Computed values

When a pair made of a silicon-on-nitrogen antisite and magnesium substituting for silicon (Si_N–Mg_Si) in β-Si3N4 (3-fold Si-coordinated N site, mean distance 1.74 Å, total magnetic moment 1 μB for q = +2 and 0 μB for q = +1, metastable configuration for q = +1) is calculated with HISS (remark: it has rearranged away from the named sites; a lower electronic state was found; such values missed their lab check), the relaxation energy (charge +2, from the geometry of charge +1) is 0.99 eV, the Huang Rhys factor (charge +2, from the geometry of charge +1) is 26, the effective phonon energy (charge +2, along the +2/+1 configuration coordinate) is 32 meV, the relaxation energy (charge +1, from the geometry of charge +2) is 0.96 eV, the Huang Rhys factor (charge +1, from the geometry of charge +2) is 21 and the effective phonon energy (charge +1, along the +2/+1 configuration coordinate) is 38 meV.
We ran HISS on Al on Zr's site in HfZrO4 [Pc] (net spin 2 μB at charge +1 and 1 μB at charge 0) (remark: the same atoms are lower as another defect; such values missed their lab check) and found that its relaxation energy (charge +1, from the geometry of charge 0) is 1.37 eV, its Huang Rhys factor (charge +1, from the geometry of charge 0) is 41, its effective phonon energy (charge +1, along the +1/0 configuration coordinate) is 29 meV, its relaxation energy (charge 0, from the geometry of charge +1) is 1.48 eV, its Huang Rhys factor (charge 0, from the geometry of charge +1) is 42 and its effective phonon energy (charge 0, along the +1/0 configuration coordinate) is 31 meV.
When a pair made of zirconium substituting for silicon and sulfur substituting for oxygen (Zr_Si–S_O) in quartz (SiO2) [No. 154] (total magnetization (μB): 1 for q = +3, 0 for q = +2, metastable minimum for q = +3) is calculated with r2SCAN (remark: it has rearranged away from the named sites; an unsure charge correction; one charge would lose its carrier to a band; from an extrapolated curve; such values missed their lab check), the relaxation energy (charge +3, from the geometry of charge +2) is 1.09 eV and the Huang Rhys factor (charge +3, from the geometry of charge +2) is 33.
We ran HISS on yttrium substituting for tin (Y_Sn) in rutile SnO2 [No. 136] (total magnetic moment 1 μB for q = 0 and 0 μB for q = -1) (remark: from an extrapolated curve; such values missed their lab check) and found that its relaxation energy (charge 0, from the geometry of charge -1) is 1.36 eV and its Huang Rhys factor (charge 0, from the geometry of charge -1) is 44.
When zirconium substituting for magnesium (Zr_Mg) in MgO [No. 225] (total magnetic moment 0 μB for q = +2 and 1 μB for q = +1) is calculated with r2SCAN (remark: such values missed their lab check), the relaxation energy (charge +2, from the geometry of charge +1) is 1.25 eV, the Huang Rhys factor (charge +2, from the geometry of charge +1) is 15, the effective phonon energy (charge +2, along the +2/+1 configuration coordinate) is 78 meV, the relaxation energy (charge +1, from the geometry of charge +2) is 1.24 eV, the Huang Rhys factor (charge +1, from the geometry of charge +2) is 15 and the effective phonon energy (charge +1, along the +2/+1 configuration coordinate) is 76 meV.
We ran r2SCAN on As on Si's site next to interstitial Cl in diamond cubic Si [Fd-3m] (net spin 1 μB at charge +1 and 0 μB at charge 0, in a metastable form at charge 0) (remark: one charge is never the lowest (negative U); such values missed their lab check) and found that its relaxation energy (charge +1, from the geometry of charge 0) is 0.28 eV and its relaxation energy (charge 0, from the geometry of charge +1) is 0.14 eV.
When a scandium-site vacancy (V_Sc) in bixbyite Sc2O3 (6-fold O-coordinated Sc site, mean distance 2.12 Å, total magnetic moment 0 μB for q = -1 and 1 μB for q = -2, metastable configuration for q = -2) is calculated with r2SCAN (remark: one charge is never the lowest (negative U); from an extrapolated curve; such values missed their lab check), the relaxation energy (charge -1, from the geometry of charge -2) is 1.22 eV.
We ran HISS on S on O's site next to a vacancy of Ga in β-Ga2O3 [C2/m] (on the Ga site with 4 O neighbours at a mean 1.84 Å and the O site with 3 Ga neighbours at a mean 1.91 Å, net spin 0 μB at charge -1 and 1 μB at charge -2, in a metastable form at charge -1) (remark: the same atoms are lower as another defect; a lower electronic state was found; one charge is never the lowest (negative U); such values missed their lab check) and found that its relaxation energy (charge -1, from the geometry of charge -2) is 2.69 eV.
When a vacancy of As next to interstitial H in zinc-blende GaAs [F-43m] (net spin 1 μB at charge +1 and 0 μB at charge 0) is calculated with r2SCAN (remark: one charge is never the lowest (negative U); from an extrapolated curve; such values missed their lab check), the relaxation energy (charge +1, from the geometry of charge 0) is 0.59 eV.
When arsenic substituting for germanium (As_Ge) in rutile GeO2 [No. 136] (total magnetic moment 1 μB for q = 0 and 0 μB for q = -1) is calculated with HISS (remark: one charge is never the lowest (negative U); such values missed their lab check), the relaxation energy (charge 0, from the geometry of charge -1) is 1.32 eV, the Huang Rhys factor (charge 0, from the geometry of charge -1) is 18, the effective phonon energy (charge 0, along the 0/-1 configuration coordinate) is 67 meV, the relaxation energy (charge -1, from the geometry of charge 0) is 1.30 eV, the Huang Rhys factor (charge -1, from the geometry of charge 0) is 18 and the effective phonon energy (charge -1, along the 0/-1 configuration coordinate) is 69 meV.
We ran DD-r²SCAN on silver substituting for indium (Ag_In) in c-In2O3 (6-fold O-coordinated In site, mean distance 2.18 Å, total magnetic moment 1 μB for q = +1 and 0 μB for q = 0, metastable configuration for q = 0) (remark: a lower electronic state was found; such values missed their lab check) and found that its relaxation energy (charge +1, from the geometry of charge 0) is 0.85 eV, its Huang Rhys factor (charge +1, from the geometry of charge 0) is 21, its effective phonon energy (charge +1, along the +1/0 configuration coordinate) is 34 meV, its relaxation energy (charge 0, from the geometry of charge +1) is 0.96 eV, its Huang Rhys factor (charge 0, from the geometry of charge +1) is 27 and its effective phonon energy (charge 0, along the +1/0 configuration coordinate) is 31 meV.
When Ga on Al's site next to a vacancy of Al in wurtzite AlN [P63mc] (net spin 2 μB at charge +1 and 3 μB at charge 0) is calculated with HSE06 (remark: may be a broken-symmetry spin state; such values missed their lab check), the relaxation energy (charge +1, from the geometry of charge 0) is 0.45 eV, the Huang Rhys factor (charge +1, from the geometry of charge 0) is 6.8, the effective phonon energy (charge +1, along the +1/0 configuration coordinate) is 49 meV, the relaxation energy (charge 0, from the geometry of charge +1) is 0.44 eV, the Huang Rhys factor (charge 0, from the geometry of charge +1) is 6.8 and the effective phonon energy (charge 0, along the +1/0 configuration coordinate) is 49 meV.